DFT results

compound & system & method & remark & ⁷¹Ga QCC (C_Q) [MHz] \\
\hline
amorphous In-Ga mixed oxide with a molar In-to-Ga ratio of 1:5 & Ga atom (bonded to 4 O; 3.34 Å from the defect) at an O vacancy holding one H (charge +1; as H on metal; the missing O was bonded to 1 In and 2 Ga; nearest metals Ga at 1.7 Å, Ga at 1.8 Å, In at 2.6 Å, Ga at 3.3 Å and In at 3.7 Å) & LAK on r²SCAN geometries & such values missed their lab check; a learned potential made the glass & -15.3 \\